Rb3AuBr2 [I4/mmm] by MS1 → conduction-band effective mass 0.56 mₑ
LiVSe3 [Cm] by r2SCAN → conduction-band effective mass 1.56 mₑ
copper(I) tetrathiophosphate [I-42m] by r2SCAN → conduction-band effective mass 0.59 mₑ
KBrCl2 [R-3m] by r2SCAN → conduction-band effective mass 1.16 mₑ
magnesium metaphosphate [P-31m] by PBEsol → conduction-band effective mass 0.45 mₑ
In5P4As [I-4m2] by LDA → conduction-band effective mass 0.02 mₑ
LuInSe2 [R-3m] by r2SCAN → conduction-band effective mass 1.09 mₑ
Pb2CdSnSe4 [R3m] by AM05 → conduction-band effective mass 0.12 mₑ